monoclinic NaLiNi(PO4)F (space group P21/c) was studied in HSE06, where its largest absolute integrated magnetization in any Ni atomic sphere equals 1.75 μB.
monoclinic Mg4NF5 (space group C2/m) was studied in r²SCAN, where its C44 equals 9.6 GPa, its C55 equals 26.8 GPa, its C66 equals 63.5 GPa, its C15 equals -3.9 GPa, its C25 equals 2.7 GPa and its C35 equals -22.3 GPa.
Within r²SCAN, tetragonal LaCo2SbAs (space group P4/nmm) is found to have a net spin moment of 0.3 μB per atom.
hexagonal La3PdAg2In3 (space group P-62m) was studied in r²SCAN, where its number of electrons in occupied 4d states per Ag atom equals 9.7, its E_F-referenced center of mass of the occupied Ag 4d partial DOS equals -5.35 eV, its number of electrons in occupied 5s states per In atom equals 1.2, its E_F-referenced center of mass of the occupied In 5s partial DOS equals -5.52 eV, its number of electrons in occupied 5p states per In atom equals 2.2 and its E_F-referenced center of mass of the occupied In 5p partial DOS equals -2.02 eV.
Within r²SCAN, monoclinic Ni3Rh4Ir (space group C2/m) is found to have a bulk elastic modulus of 252 GPa.
Within r²SCAN+rVV10, rhombohedral La5BiSb4 (space group R-3m) is found to have a CIE 1976 lightness of 67, a CIELAB red-green coordinate a* of -1, a CIELAB b* of -1 and a chroma in the CIE L*a*b* colour space of 1.
monoclinic MgTi2O5 (space group C2/c) was studied in r²SCAN, where its abs(C_Q) for Ti equals 10.7 MHz and its highest nuclear quadrupole resonance frequency of titanium equals 2.26 MHz.
Within r²SCAN, monoclinic YB12H12 (space group C2/c) is found to have a number of electrons in occupied 4d states per Y atom of 1.8, a centre of gravity of the occupied Y 4d states with respect to the top of the valence band of -3.92 eV, a number of electrons in occupied 2p states per B atom of 2.3, a centre of gravity of the occupied B 2p states with respect to the top of the valence band of -6.67 eV, a number of electrons in occupied 1s states per H atom of 0.9 and a centre of gravity of the occupied H 1s states with respect to the top of the valence band of -6.86 eV.
Within r²SCAN+U+rVV10, monoclinic Rb2CuMnI6 (space group Cm) is found to have a formation energy per atom of -0.9 eV per atom.
ZrTaAu (space group P4/nmm) was studied in r²SCAN, where its Im ε_inter at ħω = 3 eV equals 20 and its Im ε_inter at ħω = 5 eV equals 14.
Within r²SCAN, monoclinic La2Ru2Zn3 (space group C2/m) is found to have a distance between the nearest ruthenium and zinc atoms of 2.53 Å, a distance between the nearest lanthanum and ruthenium atoms of 2.65 Å and a smallest zinc–zinc separation d_min of 2.65 Å.
Within r²SCAN, tetragonal Ni9CuSi2 (space group P4/mmm) (remark: metallic, and in good metals electrons carry most of the heat) is found to have a ratio of bulk modulus to shear modulus of 2.26, a longitudinal sound velocity of 6.49 km/s, a shear-wave speed c_s of 3.43 km/s, a Debye sound velocity v_D of 3.83 km/s, a T_Debye of 520 K and a κ_ph,min of 1.5 W m-1 K-1.
hexagonal PaPtBe (space group P63/mmc) was studied in r²SCAN, where its unscreened free-electron (Drude) plasma energy equals 3.52 eV, its smallest principal value of unscreened ħω_p equals 2.40 eV, its lowest-energy plasmon equals 14.42 eV, its plasmonic FOM (−Re ε/Im ε) at 633 nm equals 0.06, its solar energy absorption of an opaque layer equals 43 % and its T_vis of a 10 nm film equals 23 %.
monoclinic RbCuInCl6 (space group C2) was studied in r²SCAN+rVV10, where its m(Cu) equals 0.59 μB.
Within r²SCAN, rhombohedral BaRhInSn (space group R3m) is found to have an Im ε_inter at ħω = 0.5 eV of 29, an Im ε_inter at ħω = 0.75 eV of 31, an Im ε_inter at ħω = 1 eV of 22, an Im ε_inter at ħω = 1.25 eV of 13, an Im ε_inter at ħω = 1.5 eV of 12 and an Im ε_inter at ħω = 2 eV of 11.
Within r²SCAN, orthorhombic Ba2MoO5 (space group Pna21) is found to have a bulk elastic modulus of 68 GPa.
Within r²SCAN, LaRu2Al2B (space group P4/mmm) is found to have a ⟨ε_2^inter⟩ (800–2500 nm) of 28.
Within r²SCAN, monoclinic TlZrF5 (space group P21/c) is found to have an electron effective mass along a direction 3° from [001] of 0.63 m_e, an electron effective mass along the b axis of 1.1 m_e and an effective mass of electrons at an angle of 3° to the normal of the (100) plane of 4.0 m_e.
Within r²SCAN+rVV10, 3R-MoSeS (space group R3m) is found to have an electron DOS mass m_de of 2.3 m_e, an electron effective density of states (Nc) at 300 K of 8.8e+19 cm^-3, a ΔE to next CB of 0.79 eV, a hole effective mass m_p* of 0.83 m_e, a DOS effective mass m*_DOS (holes) of 0.83 m_e and a N_V (300 K) of 1.9e+19 cm^-3.
Within r²SCAN+rVV10, monoclinic P11H3 (space group Cm) is found to have a b-axis hole effective mass of 0.29 m_e, a hole effective mass at 9° from the a* axis of 1.5 m_e and a hole effective mass at 9° from the c axis of 4.7 m_e.
Within r²SCAN+rVV10, monoclinic Cs3Bi2 (space group C2/c) is found to have a plasma frequency ω_p of 0.59 eV, a Fermi velocity v_F (rms) of 1.06 ×10⁵ m/s, a product of electrical resistivity ρ and carrier mean free path λ of 163 ×10⁻¹⁶ Ω m², a minimum plasma frequency of 0.48 eV, an ω_p,max of 0.69 eV and a product of bulk resistivity and mean free path (ρ_0λ) along the optimal axis of 121 ×10⁻¹⁶ Ω m².
Within r²SCAN+rVV10, rhombohedral CaZrBi2 (space group R-3m) is found to have a worst-axis resistivity scaling figure of merit ρ_0 × λ of 68.6 ×10⁻¹⁶ Ω m².
NiPo (space group P63/mmc) was studied in r²SCAN, where its density of states at the Fermi level with spin-orbit coupling equals 0.61 per eV per atom.
tetragonal SrCoGa (space group P4/nmm) was studied in r²SCAN+rVV10, where its abs(C_Q) for Co equals 34.2 MHz, its highest nuclear quadrupole resonance frequency of cobalt equals 7.33 MHz, its EFG tensor eigenvalue V_zz for Ga equals 2.10 ×10²¹ V/m², its EFG asymmetry parameter η at the Ga site equals 0.00, its abs(C_Q) for Ga equals 8.68 MHz and its highest nuclear quadrupole resonance frequency of gallium equals 4.34 MHz.